Calculated properties

surface Ti–N(CH3)2 bond scission, Ti(N(CH3)2)3* → Ti(N(CH3)2)2* + N(CH3)2*, on Si/Ti-terminated Ti5Si3(0001)
functional: rev-vdW-DF2
remark: the program warned about an electronic state
Ti-N distance in the transition state (breaking bond): 3.67 Å
magnitude of the transition state's imaginary frequency (rigid slab): 9 cm-1
net Bader charge on the adsorbate in the transition state: -0.46 e
zero-point correction to the forward barrier: -0.07 eV